Computed values

Task: estimate the RPBE//rev-vdW-DF2 result for cyclo[C(CH2CH3)(O)CHCCHCH]* + * → cyclo[C(CH2CH3)(O)CCCHCH]* + H* over Rh(211).
Answer: reaction barrier measured from the adsorbed reactant 0.42 eV

Q: What does harmonic transition-state theory on r²SCAN+rVV10//rev-vdW-DF2 give for NH3* + O* → NH2* + OH* on Mo(110) predosed to 10.7 O per nm² (1.12 nm² cell) (remark: the same calculation in rev-vdW-DF2 missed its lab check on clean surfaces' barriers; the layer has a lower arrangement that the search missed; the layer rearranges into a higher form than its reference, and a lower one may exist)?
A: The log10 of the forward rate coefficient in s⁻¹ per surface site at 200 °C, for unit coverages of the reactants is 0.8, the log10 of the forward rate coefficient in s⁻¹ per surface site at 300 °C, for unit coverages of the reactants is 2.9, the log10 of the forward rate coefficient in s⁻¹ per surface site at 400 °C, for unit coverages of the reactants is 4.3 and the log10 of the reverse rate constant in s⁻¹ at 300 °C, per site at unit coverages is 4.5.

Q: What does B2GP-PLYP-D3(BJ)//ωB97X-D3(BJ) give for gaseous Cu(acac)2 (name: bis(acetylacetonato)copper) (remark: not checked against measurements)?
A: The vertical IE is 8.35 eV, the electron affinity at the fixed neutral geometry is 0.96 eV, the adiabatic electron affinity (EA_a) is 1.77 eV and the negative-ion vertical detachment energy is 3.02 eV.

Task: estimate the HSE06 result for near-interfacial V_O defect containing 2 added F atoms, a-SiO2 on a-InGaZnO4 (2.2 Å into the amorphous InGaZnO4 from interface 1) (remark: one site in one model; not checked against measurements).
Answer: Eb (positive = bound) vs. 2 isolated interstitial F atoms 5.1 Å into a-InGaZnO4, EF at the CBM of a-InGaZnO4 2.61 eV

Task: estimate the PBEsol result for Ga-substituted Pbca Hf0.5Zr0.5O2 (antipolar orthorhombic), Ga/(all cations) = 6.25%, compensating O vacancy site fraction = 1.56% (clamped to the polar phase's (001) plane at +3% biaxial strain, in its own lowest orientation, one quasi-random Hf15Zr15Ga2O63 cell) (remark: not checked against measurements).
Answer: energy relative to the monoclinic film 101.1 meV per formula unit

Task: estimate the ωB97M-V//ωB97X-D3(BJ) result for the product complex for the gas-phase ligand-exchange reaction MoCl5 + AlH(CH3)2 → MoHCl4 + Al(CH3)2Cl (doublet) (remark: not checked against measurements).
Answer: enthalpy change from the free reactants at 298 K -207.8 kJ mol⁻¹

Task: estimate the rev-vdW-DF2 with HSE06 band edges result for Fe on Cd's site in wurtzite CdSe (P63mc) (with the pure elements as reservoirs) (remark: not checked against measurements).
Answer: defect formation energy E^f for a mid-gap Fermi level 1.14 eV and most stable charge state with the Fermi level at midgap 1 e

Q: What does HSE06-D3(BJ)//r²SCAN+rVV10 give for the reaction SiH3CH3(g) → SiH3* + CH3* (dissociative adsorption; the two halves go to the two atoms of one dimer) at whichever two nearby dimer atoms give the lowest path (bare Si and bare Si) on clean Si(001)-2×1 (2.36 nm² cell) (remark: not checked against measurements)?
A: The E_ads of the unreacted molecule (negative = bound) is -0.73 eV and the E_rxn (product vs. separated reactants) is -2.43 eV.

Task: estimate the HSE06 on r²SCAN geometries result for ruthenium diffusing by the vacancy mechanism in Nb2N (P-31m) (on Nb's site, paired with a vacancy of Nb) (remark: not checked against measurements; a structure wasn't relaxed in its final electronic state; a hybrid on so coarse a k-mesh is unreliable in a metal; activation energies built on it missed their lab check).
Answer: migration barrier within the (001) plane 2.97 eV

Task: estimate the DD-r²SCAN result for S_N in β-Si3N4 (on the N site with 3 Si neighbours at a mean 1.74 Å, net spin 0 μB at charge -1 and 1 μB at charge -2, in a metastable form at charge -1) (remark: it has rearranged away from the named sites; one charge is never the lowest (negative U); such values missed their lab check).
Answer: lattice relaxation energy in charge state -1, starting from the relaxed structure of charge state -2 1.21 eV, Huang–Rhys factor in charge state -1, starting from the geometry of charge state -2 38, ħω_eff, charge state q = -1, along the -1/-2 configuration coordinate 28 meV, lattice relaxation energy in charge state -2, starting from the relaxed structure of charge state -1 1.35 eV, Huang–Rhys factor in charge state -2, starting from the geometry of charge state -1 40 and ħω_eff, charge state q = -2, along the -1/-2 configuration coordinate 30 meV

Q: What does r²SCAN+rVV10//rev-vdW-DF2 give for the reaction Rh(CH3NC(CH2)NCH3)(CO)2* → Rh(CO)2* + CH3NC(CH2)NCH3* on Si-terminated MnP-type RhSi(011) (axes b < a < c) (remark: this method puts whole depositions too far uphill)?
A: The surface reaction energy ΔE, each adsorbate in its own cell is -0.15 eV.

Q: What does r²SCAN+rVV10 give for hydroxylated monoclinic HfO2(-111), with 2.3 terminal OH and 2.3 bridging OH per nm², after replacing 4.6 OH per nm² by Cl (1.31 nm² cell)?
A: The mean Bader charge per added chlorine atom bonded to 2 Hf is -0.69 e and the mean Cl-Hf bond length for added chlorine bonded to 2 Hf is 2.642 Å.

Task: estimate the r2SCAN result for Mn on Ga's site in InGaZnO4 (P2/m) (with its cations ordered, net spin 3 μB at charge +1 and 4 μB at charge 0) (remark: this method missed its lab check).
Answer: donor level (+1/0) above Ev 0.71 eV and donor level (+1/0) below Ec 1.08 eV

Q: What does LAK on r²SCAN geometries give for an O atom (bonded to 2 In and 1 Ga; 3.03 Å from the defect) at an O vacancy (charge 0; the missing O was bonded to 2 In, 1 Ga and 1 Zn; nearest metals In at 1.4 Å, Ga at 1.6 Å, In at 2.5 Å, Zn at 2.6 Å and Ga at 3.7 Å) in amorphous In-Ga-Zn oxide (In:Ga:Zn = 1:3:2) (remark: such values missed their lab check; a learned potential made the glass)?
A: The ¹⁷O quadrupolar coupling constant C_Q is 4.08 MHz.

Q: What does B3LYP-D4/C-PCM with no outer waters give for aqueous-phase [RuO(H2O)5]2+ (octahedral, triplet)?
A: The bond distance between ruthenium and the oxo oxygen is 1.739 Å, the length of the shortest Ru–OH₂ bond is 2.076 Å and the d_max(Ru–OH2) is 2.196 Å.

Task: estimate the PBEsol + defect scattering theory result for Ru_Rh in RhAl (Pm-3m) (remark: not checked against measurements).
Answer: Δρ0/c in the dilute limit 0.987 μΩ cm per at.%

Q: What does HSE06 on r²SCAN geometries give for heavily silicon-doped GaN (P63mc, 6.25% of the gallium replaced, 2.7×10²¹ dopant atoms/cm³) (periodic array of neutral dopants, at the undoped r2SCAN lattice, no spin-orbit coupling) (remark: this method missed its lab check)?
A: The calculated bandgap shift of the undoped host with the same number of added electrons and a uniform compensating background is -0.260 eV, the optical gap widening in a charged cell of the undoped host with as many extra electrons and a uniform positive background is 2.071 eV, the optical effective mass m*_opt of the dopant-free host with as many extra electrons and a uniform neutralizing background is 0.590 m₀ and the unscreened free-carrier plasma energy of the undoped crystal with as many electrons and a uniform neutralising background is 2.53 eV.

Task: estimate the scalar-relativistic r²SCAN result for an isolated neutral Mn–Rb atom pair (lowest electronic state found, spin-unrestricted).
Answer: twice the total spin projection (2S_z) at 1.2 Å 2, twice the total spin projection (2S_z) at 1.3 Å 2, twice the total spin projection (2S_z) at 1.5 Å 2, twice the total spin projection (2S_z) at 1.6 Å 2, twice the total spin projection (2S_z) at 1.8 Å 4 and twice the total spin projection (2S_z) at 2 Å 4

Q: What does r²SCAN with HSE06 band edges give for As_O in sapphire (Al2O3) (remark: such peaks were too low in GaN; this method missed its lab check on levels)?
A: The free-to-bound emission peak (radiative hole capture, initial q = -1) is 3.66 eV.

Q: What does r2SCAN give for an excess chlorine atom in a-Ti35Si22N43 (in one cell, at the highest saddle of the easiest endless path, with nearby atoms Ti 2.37, Ti 2.38, N 2.42, N 2.42, Ti 2.44, N 2.49, Ti 2.55 Å away) (remark: a learned potential made the glass)?
A: The Bader charge on Cl is -0.66 e, the approximate partial volume of Cl is 19.5 Å^3, the change in the cell's magnetic moment on adding Cl is -0.55 μB and the max. host atom displacement (N moves most) is 1.06 Å.

Task: estimate the PW6B95-D3(BJ)//ωB97X-D3(BJ) result for the O-transfer channel of the gas-phase CrO2Cl2 + CO reaction leading to CrOCl2 + CO2 (remark: the same calculation in ωB97M-V missed its lab check on activation energies; spin-contaminated).
Answer: Δ‡H at 298 K (singlet PES, referenced to separated reactants) 71.3 kJ mol⁻¹

Task: estimate the RPBE ΔSCF on r²SCAN+rVV10 geometries result for a Si atom (in C3H9Si; bonded to 3 C, and to O of the surface) of reacted SiMe3Cl (split into C3H9Si (on O) and Cl (on Ru)) on Ru(0001), with a quarter layer of O in hcp hollows (2×2) (coverage 0.99 per nm²) (remark: not checked against measurements; other products may be lower).
Answer: ΔBE(Si 2p3/2) vs. Si bonded to 3 C and Cl in Me3SiCl(g) after adding Φ of the adsorbate-free surface -1.34 eV

Task: estimate the r2SCAN result for a freestanding 1.14 nm thick membrane with (110) surface orientation, made of Cu (Fm-3m) (9 atomic layers, 300 K, current along [1-10]) (remark: not checked against measurements).
Answer: width-normalized ballistic conductance 17.2 G₀/nm, Sharvin conductance per unit cross section GSh/A 1.17 ×10¹⁵ S/m², specific ballistic conductance (G/A) divided by its bulk value 0.996 and CRTA conductivity divided by the bulk value at identical τ 0.976

Q: What does r²SCAN+rVV10 give for the monoclinic P21/c phase of ZrO2 with 12.5% of its cations replaced by Y, one adjacent cation plane after another along the c axis of the polar phase, and 3.12% of its O atoms removed for charge neutrality (stress-free, Zr28Y4O62 cell) (remark: not checked against measurements)?
A: The calculated VBM–CBM gap (counting any defect levels) is 3.97 eV.

Task: estimate the PBEsol result for a cluster of 2 Cu atoms on α-cristobalite SiO2(101) with 4.9 surface Cl per nm² (lowest form found, unreacted with the surface) (remark: the same calculation in r2SCAN+rVV10 missed its lab check).
Answer: energy per atom to break the cluster up completely into isolated adatoms on the surface 1.54 eV, dissociation energy for loss of one atom as an isolated adatom 3.09 eV, E/atom above the bulk metal 2.37 eV and binding energy per atom relative to free atoms (positive = bound) 1.71 eV

Q: What does r2SCAN give for an O vacancy in amorphous In-Ga-Zn oxide (In:Ga:Zn = 1:1:4) (mean over O sites bonded to 3 Zn) (remark: a learned potential made the glass; not checked against measurements)?
A: The energy relative to the mean O site, charge state +2 is -0.15 eV.

Q: What does rev-vdW-DF2 give for substitutional Cu at the Ir site 2.3 Å below the Al/Ir-terminated IrAl(110) surface (remark: this method missed its lab check on pure metals)?
A: The Cu_Ir defect formation energy with chemical potentials from solid Cu and solid Ir is 1.10 eV and the energy change on moving the impurity to this site from an equivalent site 4.4 Å below the surface is -0.40 eV.

Q: What does r²SCAN on r²SCAN+rVV10 geometries give for one H2 molecule in vitreous Si2N2O (at one cell's bottleneck, in a ring of 5 Si, 3 N and 2 O atoms, centred 1.5 Å from the nearest atom of the undisturbed glass, closest contact H to O 1.89 Å) (remark: not checked against measurements; a learned potential made the glass)?
A: The activation energy for permeation, from the gas phase to the top of the easiest path through the glass is 2.04 eV and the Ea for diffusion (highest transition state on the easiest route through the glass vs. the most stable site) is 1.99 eV.

Task: estimate the binary-encounter-Bethe (BEB) theory on Hartree-Fock orbitals with an ωB97M-V threshold result for gaseous Rh(MeCp)(CO) (name: carbonyl(methylcyclopentadienyl)rhodium) (remark: not checked against measurements; Hartree-Fock's electronic state may differ from DFT's; a ground state's spin is unsure).
Answer: maximum total electron-impact ionization cross section 21.5 Å² and electron energy at which the ionization cross section peaks 78 eV

Q: What does ωB97M-V//ωB97X-D3(BJ) give for the gas-phase dissociation IrCp(CO)(NMe3)⁺ → IrCp(CO) + NMe3⁺ (remark: not checked against measurements; a ground state's spin is unsure)?
A: The E_diss at 0 K is 3.59 eV.

Task: estimate the scalar-relativistic r²SCAN result for an isolated pair of neutral Si and Mo atoms (lowest electronic state found, head-on collision, by centre-of-mass energy) (remark: not checked against measurements).
Answer: internuclear separation at closest approach for E = 1 eV 1.751 Å, internuclear separation at closest approach for E = 3 eV 1.664 Å, internuclear separation at closest approach for E = 10 eV 1.490 Å, internuclear separation at closest approach for E = 30 eV 1.275 Å, internuclear separation at closest approach for E = 100 eV 1.011 Å and internuclear separation at closest approach for E = 300 eV 0.760 Å

Task: estimate the DD-PBE0 result for oxygen vacancy in 2:1:1 amorphous In-Ga-Zn oxide (In:Ga:Zn cation ratio) (171-atom sample no. 3) (remark: a learned potential made the glass; not checked against measurements).
Answer: migration energy for long-range transport measured from the global-minimum site, charge state +2 1.33 eV